monoclinic HfO2 (P21/c), Sc on Hf's site next to Ti on Hf's site, charge 0, spin 1/2, about C1 symmetry, nucleus: O with 3 Hf at 2.05 to 2.20 Å, 2.6 Å from the atom with the most spin by r²SCAN on HSE06 geometries (remark: a lower, rearranged state exists; in a test radical the isotropic part was over 25% off the all-electron value) -> ¹⁷O isotropic hyperfine coupling constant -21.4 MHz, ¹⁷O dipolar hyperfine coupling T (A∥ = a_iso + 2T) -17.9 MHz